Simulation summary

Calculations on triclinic BaCu₂GeS₃Se (P1, no. 1) (+1% biaxial strain in the (100) plane) with r2SCAN+D3(BJ) yield a strain energy per atom of 1.205 meV per atom and an average in-plane stress (σ_xx + σ_yy)/2 (tensile > 0) of 0.843 GPa.

Calculations on orthorhombic GaNbO₄ (gallium niobate) (Cmcm, no. 63) with DFT-r2SCAN yield an average electron effective mass of 0.91 m_e.

With DFT-PBEsol, we obtain for SrCaZnN2 (I4mm) (remark: doubtful) a harmonic average of the effective mass of holes over crystal directions of 0.751 m_e.

Calculations on Li2LaAlO4 (I-42m) (+0.8% biaxial strain in the (110) plane) with DFT-PBEsol yield a strain energy per atom of 0.740 meV per atom and an average in-plane stress (σ_xx + σ_yy)/2 (tensile > 0) of 1.317 GPa.